Calculated properties

According to transition-state theory on optB88-vdW//r²SCAN+rVV10 (no better than guessing on published processes), the initial uptake of MoCl5 after the inhibitor hexafluoroacetylacetone (enol) (100 Pa; a full layer wherever it stays) on clean Mo(110) vs. a-Si$_3$N$_4$ bearing 4.3 NH$_2$/nm² and 4.3 NH/nm² (precursor partial pressure 10 Pa) (remark: r2SCAN+rVV10 missed its lab check on sticking probabilities; first steps on ideal surfaces, not a film's selectivity; one patch of a glass that a learned potential made; the limits are for a further step that takes 1 s or no time; the slab has a lower form; this approach missed its lab check on selectivity; uptake on Mo(110) is rough; uptake on Si3N4 is rough) has a lower limit of log10 of the uptake rate on Mo(110) over that on Si3N4 (250 °C) of -1.2, a lower limit of log10 of the uptake rate on Mo(110) over that on Si3N4 (400 °C) of -3.8, a lower limit of log10 of the uptake rate on Mo(110) over that on Si3N4 (550 °C) of -5.5, a upper limit of log10 of the uptake rate on Mo(110) over that on Si3N4 (250 °C) of 0.5, a upper limit of log10 of the uptake rate on Mo(110) over that on Si3N4 (400 °C) of 0.5 and a upper limit of log10 of the uptake rate on Mo(110) over that on Si3N4 (550 °C) of 0.5.